| crystal | symmetry | system | functional | remark | result |
|---|---|---|---|---|---|
| TaNb$_5$Mo$_6$ | C2/m, no. 12 | Hf incorporated on the Nb sublattice (site 3 of 3), 1 out of 10 | HSE06 hybrid DFT | - | density of states within about 0.4 eV of the Fermi level 0.676 states/eV per atom |
| CaRuIrSi$_2$ | I$\bar{4}$m2, no. 119 | neutral Ir vacancy, supercell of 25 atoms | rev-vdW-DF2 | - | density of states within about 0.4 eV of the Fermi level 0.483 states/eV per atom |
| CaPt$_3$Cu$_2$ | P6/mmm, no. 191 | neutral Cu vacancy, 36-atom supercell, referenced to the pure elements | r2SCAN meta-GGA | - | formation energy 1.0 eV |
| CdGaSbTe | R3m | Al substituting for Ga, 1 in 7 | r2SCAN meta-GGA | - | substitution energy -0.2 eV |
| Y$_3$ScO$_6$ | R$\bar{3}$, no. 148 | Al incorporated on the Sc sublattice (site 1 of 2), 1 out of 4 | DFT (PBEsol) | - | substitution energy 1.4 eV |
| Mg2ZrRh | P4mm | (110) surface, 6.9 Å film | DFT (PBEsol) | - | surface energy 1.3 J/m2 |
| (10$\bar{1}$0) Pb$_6$STe$_5$ surface | P$\bar{3}$m1, no. 164 | 7.8 Å slab | HISS+SOC | - | ionization potential 5.1 eV |
| Ga$_2$Al$_2$NP$_3$ | R3m, no. 160 | neutral P vacancy (next to 3 Al and 1 Ga), 32-atom supercell, referenced to the pure elements | r2SCAN meta-GGA | - | formation energy 3.8 eV |
| L12 FePt3 | Pm-3m | Sc substituting for Pt, 4.17% Sc | r2SCAN meta-GGA | not the ground state | density of states within about 0.4 eV of the Fermi level 0.725 states/eV per atom; spin polarisation near the Fermi level -36.28 %; net spin moment of the cell 36.68 μB; largest spin moment on one atom 3.583 μB |
| (11$\bar{2}$0) SrPd$_2$Al surface | R$\bar{3}$m, no. 166 | 8.7 Å slab | optB88-vdW | - | density of states within about 0.2 eV of the Fermi level 0.512 states/eV per atom |
| Cs$_2$CuAuCl$_6$ | I4/mmm, no. 139 | - | HSE06 hybrid DFT | doubtful: two programs disagree under PBEsol | reflectance at 589 nm 26.95 %; extinction coefficient at 589 nm 1.352 |
| IrSnSe$_4$ | C2/m, no. 12 | - | r2SCAN+D3(BJ)-ATM | - | density of states within about 0.4 eV of the Fermi level 0.585 states/eV per atom |
| (001) TaNbGe surface | Pnma, no. 62 | 8.4 Å slab | HSE03 | doubtful: it includes the strain energy of another functional's geometry | surface energy 2.4 J/m2 |
| bismuth monophosphide | P2/m, no. 10 | neutral P vacancy, supercell of 32 atoms | HSEsol | - | density of states within about 0.4 eV of the Fermi level 0.194 states/eV per atom |
| (0001) Fe$_2$Ni$_7$ surface | P$\bar{3}$1m, no. 162 | 12.0 Å slab | r2SCAN meta-GGA | - | work function 4.9 eV |
| (11$\bar{2}$0) Y$_3$PdAg$_2$ surface | P$\bar{3}$m1, no. 164 | 10.0 Å slab | HSE06 hybrid DFT | - | density of states within about 0.2 eV of the Fermi level 0.673 states/eV per atom |